CaCdBe(SeO4)F4 (space group I-4m2) by r2SCAN => formation energy -2.42 eV per atom
orthorhombic Be2GeP4Sn (space group P2221) by an optimally tuned hybrid (PBE-based, with a spin-orbit correction) => calculated excess of the least direct gap over the band gap, by the optimally tuned hybrid 0.03 eV
Ni2SnO4 (space group Fd-3m) by r2SCAN+U+rVV10 => calculated least direct gap 1.27 eV, calculated band gap with spin-orbit coupling 1.27 eV
trigonal BiO6Ru2 (space group P-31m) by r2SCAN+rVV10 => net magnetic moment 0.00 μB per atom
orthorhombic barium yttrium oxide(0 0 1) surface (space group Pnma) by r2SCAN => ionization potential 4.89 eV
triclinic BeBr12Ta2Zr4(0 3 -1) surface (space group P-1) by r2SCAN+rVV10 => surface energy 0.26 J/m²
Th5InAs4 (space group Cmcm) by r2SCAN => shear modulus 47 GPa, Young's modulus 121 GPa
tetragonal BeCa2F4O4Se (space group I-4m2) by r2SCAN => bulk modulus 80 GPa
tetragonal Mg2ScSi2(0 0 1) surface (space group P4/mbm) by r2SCAN => work function 3.49 eV
Ta4V2Re4O29 (space group R32), (0001) surface by band alignment in G0W0 (on r2SCAN's bands) (remark: the crystal distorts in a learned potential) => ionisation energy by G0W0 9.79 eV, electron affinity by G0W0 at the most stable face 7.58 eV
tetragonal CuGaSe4Si (space group I-4) by HSE06 => calculated band gap 1.67 eV
Ir5Zn3 (space group P-6m2), no spin by r2SCAN => density 17.15 g/cm³, cohesive energy 5.07 eV/atom, states at Fermi level 0.71 per eV per atom
orthorhombic InKP2 (space group P212121) by HSE06 => volume 28.5 Å³ per atom
Li17Zr9N17 (space group Cm) by r2SCAN => density 4.29 g/cm³, energy above competing phases 39 meV/atom, cohesive energy 4.98 eV/atom
Y4Hf5N10 (space group C2/m), (10-2) surface by r2SCAN => surface energy 1.44 J/m²
tetragonal CuNiS4Zn2 (space group I-42m), neutral vacant copper site by r2SCAN => change of the net moment by a vacancy 0.00 μB
orthorhombic KMoO3(0 1 0) surface (space group Cmcm) by r2SCAN => work function 1.91 eV
orthorhombic GeSi3Ti2 (space group Pmma) by PBEsol => volume 14.4 Å³ per atom
CaCu3O4 (space group Pm-3n) by r2SCAN => volume 10.7 Å³ per atom
monoclinic AsGa3Ge2Mo3 (space group C2) by r2SCAN+rVV10 => calculated band gap 0.00 eV
rhombohedral Ba3In2Ir2O12Sr3 (space group R32) by r2SCAN => density 7.43 g/cm³, energy above competing phases 28 meV/atom, cohesive energy 5.19 eV/atom
triclinic GdGe39PS31Se8 (space group P1) by r2SCAN => calculated band gap 0.96 eV
rhombohedral CoNi3 (space group R-3m) by r2SCAN => volume 10.6 Å³ per atom
monoclinic BiK3O (space group Cm) by evGW0 => calculated band gap 1.74 eV